La8As4P3S [R-3m, #166] | r2SCAN+rVV10 | electrons per atom (filled shells, La 5d): 1.9 | electrons per atom (filled shells, La 4f): 0.2 | band centre from the Fermi level (filled shells, La 4f): -1.88 eV | electrons per atom (filled shells, As 4s): 1.5 | band centre from the Fermi level (filled shells, As 4s): -10.12 eV | electrons per atom (filled shells, As 4p): 3.8
NdGaGe2O7 [P2_1/c, #14] | DFT-r2SCAN | electrons per atom (filled shells, Ge 4s): 0.6 | band centre from the valence band top (filled shells, Ge 4s): -7.06 eV | electrons per atom (filled shells, Ge 4p): 1.0 | band centre from the valence band top (filled shells, Ge 4p): -3.87 eV | electrons per atom (filled shells, O 2p): 5.0 | band centre from the valence band top (filled shells, O 2p): -2.23 eV
LaFeAl5 [P4/mmm, #123] | DFT-r2SCAN | electrons per atom (filled shells, Al 3p): 2.0 | band centre from the Fermi level (filled shells, Al 3p): -2.98 eV
Ir6GaAl5 [Cmmm, #65] | DFT-r2SCAN | electrons per atom (filled shells, Ir 5d): 8.2 | band centre from the Fermi level (filled shells, Ir 5d): -4.21 eV | electrons per atom (filled shells, Ga 4s): 0.9 | band centre from the Fermi level (filled shells, Ga 4s): -9.38 eV | electrons per atom (filled shells, Ga 4p): 2.2 | band centre from the Fermi level (filled shells, Ga 4p): -5.90 eV
YbHAt [P4/nmm, #129] | r2SCAN+rVV10 | electrons per atom (filled shells, At 6p): 5.1 | band centre from the valence band top (filled shells, At 6p): -4.17 eV
Mg2AuGe [Pmmn, #59] | DFT-r2SCAN | electrons per atom (filled shells, Au 5d): 9.8 | band centre from the Fermi level (filled shells, Au 5d): -5.21 eV | electrons per atom (filled shells, Ge 4s): 1.8 | band centre from the Fermi level (filled shells, Ge 4s): -8.64 eV | electrons per atom (filled shells, Ge 4p): 3.9 | band centre from the Fermi level (filled shells, Ge 4p): -3.22 eV
SrCe2PuAs4 [P2/m, #10] | r2SCAN+rVV10 | electrons per atom (filled shells, Ce 5d): 2.1 | electrons per atom (filled shells, Ce 4f): 1.0 | band centre from the Fermi level (filled shells, Ce 4f): -0.59 eV | electrons per atom (filled shells, Pu 6d): 2.2 | electrons per atom (filled shells, Pu 5f): 5.3 | band centre from the Fermi level (filled shells, Pu 5f): -0.98 eV
Ni12GaSi3 [P4/mmm, #123] | DFT-r2SCAN | electrons per atom (filled shells, Ni 3d): 8.9 | band centre from the Fermi level (filled shells, Ni 3d): -2.14 eV | electrons per atom (filled shells, Ga 4s): 1.3 | band centre from the Fermi level (filled shells, Ga 4s): -7.38 eV | electrons per atom (filled shells, Ga 4p): 2.5 | band centre from the Fermi level (filled shells, Ga 4p): -4.41 eV
Pd3Sb2Se2 [C2/m, #12] | DFT-r2SCAN | electrons per atom (filled shells, Pd 4d): 9.1 | band centre from the Fermi level (filled shells, Pd 4d): -3.57 eV | electrons per atom (filled shells, Sb 5s): 1.8 | band centre from the Fermi level (filled shells, Sb 5s): -9.34 eV | electrons per atom (filled shells, Sb 5p): 3.0 | band centre from the Fermi level (filled shells, Sb 5p): -3.62 eV
dilithium oxalate [P2_1/c, #14] | DFT-r2SCAN | electrons per atom (filled shells, C 2p): 1.9 | band centre from the valence band top (filled shells, C 2p): -6.06 eV | electrons per atom (filled shells, O 2p): 4.8 | band centre from the valence band top (filled shells, O 2p): -2.96 eV
CdFeSn(PO4)3 [R3c, #161] | r2SCAN+U | electrons per atom (filled shells, Sn 5p): 0.9 | band centre from the valence band top (filled shells, Sn 5p): -5.99 eV | electrons per atom (filled shells, P 3p): 1.0 | band centre from the valence band top (filled shells, P 3p): -5.14 eV | electrons per atom (filled shells, O 2p): 5.1 | band centre from the valence band top (filled shells, O 2p): -2.93 eV
Na2Cu2S3 [C2/m] | DFT-r2SCAN | electrons per atom (filled shells, Cu 3d): 9.6 | band centre from the Fermi level (filled shells, Cu 3d): -2.30 eV | electrons per atom (filled shells, S 3p): 5.0 | band centre from the Fermi level (filled shells, S 3p): -3.33 eV
HoMnCu4P3 [Pnma, #62] | DFT-r2SCAN | electrons per atom (filled shells, Ho 5d): 2.3 | electrons per atom (filled shells, Mn 3d): 5.6 | band centre from the Fermi level (filled shells, Mn 3d): -3.53 eV | electrons per atom (filled shells, Cu 3d): 9.7 | band centre from the Fermi level (filled shells, Cu 3d): -3.96 eV | electrons per atom (filled shells, P 3p): 4.2
Sr8P5F [I-4, #82] | r2SCAN+rVV10 | electrons per atom (filled shells, P 3p): 4.9 | band centre from the valence band top (filled shells, P 3p): -1.14 eV | electrons per atom (filled shells, F 2p): 5.8 | band centre from the valence band top (filled shells, F 2p): -5.49 eV
Sc8TiGa2 [C2/m, #12] | DFT-r2SCAN | electrons per atom (filled shells, Ga 4p): 2.8 | band centre from the Fermi level (filled shells, Ga 4p): -2.00 eV
TiTaRh6 [P4/mmm, #123] | DFT-r2SCAN | electrons per atom (filled shells, Ti 3d): 2.7 | band centre from the Fermi level (filled shells, Ti 3d): -2.38 eV | electrons per atom (filled shells, Ta 5d): 3.7 | band centre from the Fermi level (filled shells, Ta 5d): -3.24 eV | electrons per atom (filled shells, Rh 4d): 8.2 | band centre from the Fermi level (filled shells, Rh 4d): -2.93 eV
K3Mo4O13F·3H2O [P-1, #2] | DFT-r2SCAN | electrons per atom (filled shells, H 1s): 0.3 | band centre from the valence band top (filled shells, H 1s): -6.01 eV | electrons per atom (filled shells, F 2p): 5.6 | band centre from the valence band top (filled shells, F 2p): -2.96 eV
Cu(O2)F3 [P2/m, #10] | r2SCAN+rVV10 | electrons per atom (filled shells, Cu 3d): 8.7 | band centre from the valence band top (filled shells, Cu 3d): -4.39 eV | electrons per atom (filled shells, O 2p): 3.7 | band centre from the valence band top (filled shells, O 2p): -4.93 eV | electrons per atom (filled shells, F 2p): 5.6 | band centre from the valence band top (filled shells, F 2p): -3.70 eV
Ba2InCrTe5 [Cmc21] | r2SCAN+rVV10 | electrons per atom (filled shells, Ba 5p): 6.0 | band centre from the valence band top (filled shells, Ba 5p): -13.36 eV | electrons per atom (filled shells, In 5s): 1.1 | band centre from the valence band top (filled shells, In 5s): -6.50 eV | electrons per atom (filled shells, In 5p): 1.8 | electrons per atom (filled shells, Cr 3d): 4.7
cesium octafluororhenate(VII) [P4/nmm, #129] | DFT-r2SCAN | electrons per atom (filled shells, Cs 5p): 6.0 | band centre from the valence band top (filled shells, Cs 5p): -3.63 eV | electrons per atom (filled shells, Re 5d): 3.4 | band centre from the valence band top (filled shells, Re 5d): -5.37 eV | electrons per atom (filled shells, F 2p): 5.4 | band centre from the valence band top (filled shells, F 2p): -2.14 eV
CsRb2OsO4 [I-4m2, #119] | DFT-r2SCAN | electrons per atom (filled shells, Cs 5p): 5.9 | band centre from the valence band top (filled shells, Cs 5p): -8.57 eV | electrons per atom (filled shells, Rb 4p): 6.0 | band centre from the valence band top (filled shells, Rb 4p): -11.57 eV | electrons per atom (filled shells, Os 5d): 5.4 | band centre from the valence band top (filled shells, Os 5d): -4.65 eV
Y2SiSe [I4_1/amd, #141] | DFT-r2SCAN | electrons per atom (filled shells, Y 4d): 2.0 | band centre from the Fermi level (filled shells, Y 4d): -2.56 eV | electrons per atom (filled shells, Si 3p): 3.3 | band centre from the Fermi level (filled shells, Si 3p): -1.31 eV | electrons per atom (filled shells, Se 4p): 4.6 | band centre from the Fermi level (filled shells, Se 4p): -4.03 eV
C10H4Cl4N2O2 [C2/c, #15] | r2SCAN+rVV10 | electrons per atom (filled shells, N 2p): 3.6 | band centre from the valence band top (filled shells, N 2p): -3.92 eV | electrons per atom (filled shells, Cl 3p): 5.0 | band centre from the valence band top (filled shells, Cl 3p): -2.88 eV
TiCr5 [Cmmm] | DFT-r2SCAN | electrons per atom (filled shells, Ti 3d): 2.9 | band centre from the Fermi level (filled shells, Ti 3d): -1.75 eV | electrons per atom (filled shells, Cr 3d): 5.1 | band centre from the Fermi level (filled shells, Cr 3d): -2.14 eV
Ba7Sn3N2 [Cmmm, #65] | DFT-r2SCAN | electrons per atom (filled shells, N 2p): 4.8 | band centre from the Fermi level (filled shells, N 2p): -1.36 eV
Pd5Pt2In2 [C2/m, #12] | DFT-r2SCAN | electrons per atom (filled shells, Pd 4d): 9.3 | band centre from the Fermi level (filled shells, Pd 4d): -2.64 eV | electrons per atom (filled shells, Pt 5d): 9.1 | band centre from the Fermi level (filled shells, Pt 5d): -2.83 eV | electrons per atom (filled shells, In 5s): 1.0 | band centre from the Fermi level (filled shells, In 5s): -6.72 eV
C12H15ClO3 [P2_1, #4] | r2SCAN+rVV10 | electrons per atom (filled shells, Cl 3p): 5.1 | band centre from the valence band top (filled shells, Cl 3p): -2.41 eV
Ba2ZnSn [Fm-3m, #225] | DFT-r2SCAN | electrons per atom (filled shells, Sn 5p): 4.2 | band centre from the Fermi level (filled shells, Sn 5p): -1.16 eV
CoIrGaAl [P4mm, #99] | DFT-r2SCAN | electrons per atom (filled shells, Ga 4p): 2.3 | band centre from the Fermi level (filled shells, Ga 4p): -4.94 eV | electrons per atom (filled shells, Al 3p): 2.2 | band centre from the Fermi level (filled shells, Al 3p): -4.87 eV
Rb2HgMnBr6 [C2/m] | r2SCAN+U+rVV10 | electrons per atom (filled shells, Rb 4p): 6.0 | band centre from the valence band top (filled shells, Rb 4p): -9.87 eV | electrons per atom (filled shells, Hg 5d): 10 | band centre from the valence band top (filled shells, Hg 5d): -6.26 eV | electrons per atom (filled shells, Mn 3d): 5.2 | band centre from the valence band top (filled shells, Mn 3d): -3.61 eV
hexagonal GST147 | r2SCAN+rVV10 | electrons per atom (filled shells, Ge 4s): 1.9 | band centre from the valence band top (filled shells, Ge 4s): -7.58 eV | electrons per atom (filled shells, Ge 4p): 2.2 | electrons per atom (filled shells, Sb 5s): 1.9 | band centre from the valence band top (filled shells, Sb 5s): -9.24 eV | electrons per atom (filled shells, Sb 5p): 2.8
K2PdHgH6 [Fm-3m, #225] | DFT-r2SCAN | electrons per atom (filled shells, H 1s): 1.3 | band centre from the valence band top (filled shells, H 1s): -3.89 eV